Computed values

With PET-MAD-S 1.6 (machine-learned potential), we obtain for CuGaSiSe4 (I-4) a bulk modulus of 44 GPa.
Calculations on TiTaV2Ge2 (P4mm) with DFT-PBEsol yield a bulk modulus of 187 GPa.
Calculations on CrAl4 (Im-3m) with DFT (LDA) yield a bulk modulus of 97 GPa.
Calculations on Pb2AlNbO6 (I4/m) with DFT-PBEsol yield a bulk modulus of 185 GPa.